| compound | system | method | remark | result |
|---|---|---|---|---|
| surface reaction SiH4* → SiH3* + H* over CoSi(100) (Co/Si termination) at a Me-amd coverage of 3.2 per nm² | 1.56 nm² cell, Me-amd: N,N'-dimethylacetamidinate | r2SCAN+rVV10//rev-vdW-DF2 | the same calculation in rev-vdW-DF2 missed its lab check on clean surfaces' barriers; the layer has a lower arrangement that the search missed; the slab's lower magnetic state isn't used; the clean surface's cell may differ in width; the clean surface's value is doubtful | energy of the transition state less that on the clean surface, both relative to the gas 0.40 eV |
| bond-breaking step MoCl5* → MoCl4* + chlorine adatom on molybdenum (110) with a preadsorbed CO density of 5.3 nm⁻² | 1.12 nm² cell | RPBE//rev-vdW-DF2 | any barrier to entering the layer is left out | energy of the transition state relative to the gas-phase reactant -3.31 eV |